r²SCAN+U gives Li2NiMn(PO4)2 (space group P21/m) an energy above hull (E_hull) of 4 meV atom⁻¹ and a mass density of 3.66 g/cm³.
r²SCAN+rVV10 gives Ba6SbAs2I3 (space group C2/m) a mean Bader effective charge QB of Ba of 1.35 e, a mean Bader effective charge QB of Sb of -1.84 e, a mean Bader effective charge QB of As of -1.88 e and a mean Bader effective charge QB of I of -0.83 e.
r2SCAN meta-GGA predicts that LaRh3Si7 (space group R-3c) has a density of states at the Fermi level of 0.093 per eV per atom.
r²SCAN+rVV10 gives K2ZrS3 (space group Cmcm) an energy above hull (E_hull) of 24 meV atom⁻¹, an atomization energy per atom of 4.56 eV atom⁻¹ and a mass density of 2.59 g/cm³.
r²SCAN+rVV10 gives CsKBaCdBi2 (space group Pmc21) a ΔHf of -0.68 eV atom⁻¹.
r2SCAN meta-GGA gives VNi14Sn (space group P4/mmm) a number of 5p electrons per tin atom in filled states of 3.2 and an occupied Sn 5p band centre relative to EF of -4.94 eV.
r²SCAN+rVV10 gives KBiZnTe3 (space group P21/m) a mean Bader effective charge QB of K of 0.81 e, a mean Bader effective charge QB of Bi of 0.87 e, a mean Bader effective charge QB of Zn of 0.56 e and a mean Bader effective charge QB of Te of -0.75 e.
r2SCAN meta-GGA gives Ni7InSb2 (space group I4/mmm) a mean Bader effective charge QB of Ni of -0.14 e, a mean Bader effective charge QB of In of 0.52 e and a mean Bader effective charge QB of Sb of 0.22 e.
r²SCAN+rVV10 predicts that AgGa5Te8 (space group C2) has an electron effective mass for density of states calculations of 0.16 mₑ, an effective density of states in the conduction band at 300 K of 1.6e+18 cm^-3, a CB1–CB2 separation of 0.89 eV, a hole mass of 0.57 mₑ, a valence band DOS mass of 0.80 mₑ and an effective density of states at the valence band edge at 300 K of 1.8e+19 cm^-3.
r²SCAN+U gives MgVBO4 (space group Cmcm) a ΔHf of -2.70 eV atom⁻¹.
r²SCAN+rVV10 shifted to the HSE06 gap predicts that C30H22N4O8 (space group P-1) has a long-wavelength index of refraction of 1.81, a clamped-ion dielectric permittivity ε(∞) of 3.27, a refractive index at a wavelength of 589 nm of 1.86, a birefringence in the long-wavelength limit of 0.404, a refractive-index anisotropy at 589 nm of 0.457 and a reciprocal dispersive power of 21.
r2SCAN meta-GGA predicts that Cu4SnSb (space group F-43m) has a ΔHf of 0.16 eV atom⁻¹.
r²SCAN+rVV10 gives C22H24CuN6O10 (space group P-1) an effective density of states at the valence band edge at 300 K of 5.6e+20 cm^-3, a splitting between the top valence band and the next same-spin band of 0.53 eV and an energy separation between the spin-up and spin-down valence-band maxima of 0.13 eV.
r2SCAN meta-GGA gives Pd2PtCu5 (space group I4/mmm) an interband part of Im ε(ω) at a photon energy of 3 eV of 8.9 and an interband part of Im ε(ω) at a photon energy of 5 eV of 5.0.
r²SCAN+rVV10 gives Ag4Sb3Te8 (space group C2/m) a mean Bader effective charge QB of Ag of 0.19 e, a mean Bader effective charge QB of Sb of 0.52 e and a mean Bader effective charge QB of Te of -0.29 e.
r2SCAN meta-GGA predicts that TiTaNiPd (space group P4mm) has a Ti 3d PDOS at EF (states/eV/Ti atom) of 0.67, a Ta 5d PDOS at EF (states/eV/Ta atom) of 0.40, a Ni 3d PDOS at EF (states/eV/Ni atom) of 0.29 and a Pd 4d PDOS at EF (states/eV/Pd atom) of 0.13.
r²SCAN+rVV10 gives C24H24MnN6O8S2 (space group P-1) a depth of the opposite-spin VBM below the overall VBM of 0.60 eV and an E_CBM(opposite spin) − E_CBM of 0.03 eV.
r2SCAN meta-GGA predicts that Ba2Sr7 (space group P-3m1) has a shear modulus of elasticity of 6.8 GPa, an elastic modulus (E) of 17.1 GPa, a Poisson's ratio ν of 0.26, a mass density of 2.80 g/cm³, a bulk modulus (K) of 11.7 GPa and an A^U of 2.6.
r2SCAN meta-GGA gives Ag3AlF6 (space group P21/c) a ΔHf of -2.26 eV atom⁻¹.
r²SCAN+rVV10 predicts that C22H14Br2N2 (space group Pnc2) has a computed energy band gap of 3.37 eV.
r2SCAN meta-GGA gives RuRhPt6 (space group C2/m) (remark: metallic, and in good metals electrons carry most of the heat) a B/G ratio of 2.74, a longitudinal wave speed cL of 4.49 km s⁻¹, a transverse sound velocity of 2.22 km s⁻¹, a mean acoustic wave velocity of 2.49 km s⁻¹, a characteristic Debye temperature Θ of 302 K and a κL,min of 0.82 W/mK.
HSE06 hybrid DFT gives Cs2AuF6 (space group C2/m) a computed Eg^dir of 2.65 eV and a computed band gap in the presence of spin-orbit coupling of 2.57 eV.
r2SCAN meta-GGA gives KCuFeS2 (space group I-4m2) a computed energy band gap of 0.30 eV.
r2SCAN meta-GGA predicts that NaBrF2 (space group P63/mmc) has an electron effective mass for density of states calculations of 0.97 mₑ, an effective density of states in the conduction band at 300 K of 2.4e+19 cm^-3, a CB1–CB2 separation of 0.79 eV, a hole mass of 2.7 mₑ, a valence band DOS mass of 5.0 mₑ and an effective density of states at the valence band edge at 300 K of 2.8e+20 cm^-3.